{"formula": "β-Si₃N₄(0001) with 6.0 NH₂/nm² and 6.0 NH/nm²", "case": "band of the rock of NH2 bonded to Si (2 modes per cell) at the reacting site before the step N-H* + SiMe2(NMe2)2 → N-SiMe(NMe2)2* + CH4, lateral cell size 1.5 nm²", "xc": "DFT-PBEsol", "remark": "not checked against measurements; less sure, as it couples to atoms that were held; rough, from few k-points", "absolute IR intensity A per cell (E ∥ surface, both directions summed) [km/mol]": 290}
{"formula": "amorphous SiO₂ surface with 4.1 OH groups per nm²", "case": "band of the O-H stretch of hydrogen-bonded OH bonded to Si (the higher in wavenumber of 2 such; 2 modes per cell) at the reacting site after the step O-SiHCl2* + H2O → O-SiHCl(OH)* + HCl (earlier: SiHCl3 binds at O-H and loses Cl as HCl), lateral cell size 1.5 nm²", "xc": "DFT-PBEsol", "remark": "not checked against measurements; one small patch, and a learned potential made the glass; the product may have lower forms", "IR intensity per cell with the field normal to the surface [km/mol]": 190}
{"formula": "hydroxylated α-Al2O3(0001), with 15.3 bridging OH per nm²", "case": "band of the bend of OH bonded to two Al (mixed with the bend of OH bonded to two Al and Hf; the 3rd highest in wavenumber of 4 such; 5 modes per cell) at the reacting site after the step O-H* + O-HfCl3* → (O)2HfCl2* + HCl (earlier: HfCl4 binds at O-H and loses Cl as HCl), 1.4 nm² cell", "xc": "rev-vdW-DF2", "remark": "not checked against measurements; the product may have lower forms; less sure, as it couples to atoms that were held", "IR intensity per cell with the field normal to the surface [km/mol]": 43}
{"formula": "fluorinated β-Ga2O3(010), with 2.9 terminal F and 8.7 bridging F per nm²", "case": "band of the Ga-F stretch of F bonded to Ga (4 modes per cell), lateral cell size 1.4 nm²", "xc": "r2SCAN+rVV10", "remark": "not checked against measurements; noisy force constants", "IR intensity per cell with the field normal to the surface [km/mol]": 130}
{"formula": "hydroxylated m-HfO₂(-111) with 2.3 terminal and 2.3 bridging OH groups per nm²", "case": "band of the bend of OH bonded to two Hf (the lower in wavenumber of 2 such; 2 modes per cell) at the reacting site before the step O-H* + HfBr4 → O-HfBr3* + HBr, lateral cell size 1.3 nm²", "xc": "DFT-PBEsol", "remark": "not checked against measurements", "IR intensity per cell with the field normal to the surface [km/mol]": 43}
{"formula": "OH-functionalized 4H-SiC(0001) with one group per top-layer Si atom", "case": "band of the O-H stretch of hydrogen-bonded OH bonded to Si (one mode per cell) at the reacting site after the step O-H* + SiMe3(NMe2) → O-SiMe3* + HNMe2, lateral cell size 1.0 nm²", "xc": "DFT-PBEsol", "remark": "not checked against measurements; an idealized termination; the product may have lower forms; rough, from few k-points", "absolute IR intensity A per cell (E ∥ surface, both directions summed) [km/mol]": 340}
{"formula": "unpassivated Si(100) reconstructed into asymmetric dimers with p(2×2) periodicity", "case": "band of the antisymmetric deformation of CH3 bonded to Si (6 modes per cell) at the reacting site after the step SiMe3Cl → SiMe3* + Cl*, lateral cell size 1.2 nm²", "xc": "DFT-PBEsol", "remark": "not checked against measurements; the product may have lower forms", "IR intensity per cell with the field normal to the surface [km/mol]": 3.5}
{"formula": "OH/H-terminated Ge(100)-(2×1) (one of each per dimer, all OH on the same side of the dimer row)", "case": "band of the bend of OH bonded to Ge (the lower in wavenumber of 2 such; one mode per cell) at the reacting site after the step O-H* + Hf(NEtMe)4 → O-Hf(NEtMe)3* + HNEtMe, lateral cell size 1.3 nm²", "xc": "DFT-PBEsol", "remark": "not checked against measurements; the product may have lower forms; rough, from few k-points", "absolute IR intensity A per cell (E ∥ surface, both directions summed) [km/mol]": 250}
{"formula": "clean Ru(0001)", "case": "band of the symmetric Ru-N stretch of N bonded to two C and two Ru (mixed with the motion of the slab's own bonds; one mode per cell) at the reacting site before the step NMe2* + H* → HNMe2 (earlier: HNMe2 dissociates at a bond to H), lateral cell size 1.0 nm²", "xc": "rev-vdW-DF2", "remark": "not checked against measurements", "IR intensity per cell with the field normal to the surface [km/mol]": 1.4}
{"formula": "clean AlN(10-10)", "case": "band of the bend of NH bonded to Al and N (one mode per cell) at the reacting site after the step N2H4(g) → N2H3* + H* (at two bonded surface atoms (bare Al and bare N)), lateral cell size 1.2 nm²", "xc": "r2SCAN+rVV10", "remark": "not checked against measurements; the product may have lower forms", "IR intensity per cell with the field normal to the surface [km/mol]": 1.9}
{"formula": "GaAs(100)-(2×2), ending in As dimers with one H each", "case": "band of the As-H stretch of AsH bonded to As and two Ga (4 modes per cell), 1.3 nm² cell", "xc": "DFT-PBEsol", "remark": "not checked against measurements", "IR intensity per cell with the field normal to the surface [km/mol]": 31}
{"formula": "OH-terminated monoclinic ZrO₂(-111) (4.5 bridging OH nm⁻²)", "case": "band of the bend of OH bonded to two Zr (the higher in wavenumber of 2 such; 4 modes per cell) at the reacting site before the step O-H* + MoO2Cl2 → O-MoO2Cl* + HCl, lateral cell size 1.3 nm²", "xc": "r2SCAN+rVV10", "remark": "not checked against measurements", "IR intensity per cell with the field normal to the surface [km/mol]": 37}